formula; space group; system; method; remark; highest zone-center phonon frequency [cm-1]
monoclinic AlGaIn2As3P; Cm; +2% (001) biaxial strain, out-of-plane dimension fixed; PBEsol; without LO-TO splitting; 331